DFT results

r²SCAN+rVV10 run on Ag2SO4(011)/BAs(110) stack finished: work of separation = 1.12 J/m², shortest distance across = 1.48 Å, interface dipole = -0.182 eV
r²SCAN+rVV10 run on R-3m KTbS2(0001) on R-3m BaGeF6(11-20) finished: work of separation = 0.236 J/m², shortest distance across = 2.69 Å, interface dipole = -0.356 eV
r²SCAN+rVV10 run on cubic ZnS(110)/GaP(110) stack finished: work of separation = 1.66 J/m², shortest distance across = 2.32 Å, interface dipole = -0.0637 eV
r²SCAN+rVV10 run on MoO3(100)/Mg2Ge(111) stack finished: work of separation = 1.37 J/m², shortest distance across = 1.94 Å, interface dipole = 3.35 eV
r²SCAN+rVV10 run on In(110)/K(100) stack finished: work of separation = 0.821 J/m², shortest distance across = 3.49 Å, contact potential = 1.88 eV
r²SCAN+rVV10 run on CsCuO(100)/HfO2(001) (Pbca) stack finished: work of separation = 1.02 J/m², shortest distance across = 2.16 Å, interface dipole = -3.01 eV
r²SCAN+rVV10 run on HfW2(111)/KNdTe2(0001) stack (remark: this method failed a lab check: work of separation) finished: work of separation = 0.405 J/m²
r²SCAN+rVV10 run on Pnma LaYO3(100) on P63/mmc MoSe2(0001), fit 2 finished: work of separation = 0.456 J/m², shortest distance across = 3.02 Å, interface dipole = -0.161 eV
r²SCAN+rVV10 run on LaYO3(100)/AgInSe2(110) stack finished: work of separation = 1.08 J/m², shortest distance across = 2.07 Å, interface dipole = -1.14 eV
r²SCAN+rVV10 run on Fm-3m Ag(111) on I-42m Cu2ZnGeS4(103) (remark: this method failed a lab check: work of separation) finished: work of separation = 1.02 J/m²
r²SCAN+rVV10 run on BaGeF6(11-20)/rhombohedral Al2O3(0001) stack finished: work of separation = 0.869 J/m², shortest distance across = 1.79 Å, interface dipole = 1.26 eV
r²SCAN+rVV10 run on P63/mmc Mg(0001) on Fd-3m TiW(111) [bcc (111)], fit 3 finished: work of separation = 2.80 J/m², shortest distance across = 2.75 Å, contact potential = -0.656 eV
r²SCAN+rVV10 run on PrMg2(110)/TiN(100) stack, fit 2 finished: work of separation = 1.60 J/m², shortest distance across = 2.21 Å, contact potential = 0.398 eV
r²SCAN+rVV10 run on Pnma TiSi(001) on F-43m CdTe(110) (remark: this method failed a lab check: work of separation) finished: work of separation = 1.15 J/m²
r²SCAN+rVV10 run on Na(110)/V2C(010) stack, fit 3 finished: work of separation = 1.32 J/m², shortest distance across = 2.52 Å, contact potential = -0.862 eV
r²SCAN+rVV10 run on Ti8C5(0001)/Mg(10-10) stack finished: work of separation = 3.05 J/m², shortest distance across = 2.15 Å, contact potential = 1.23 eV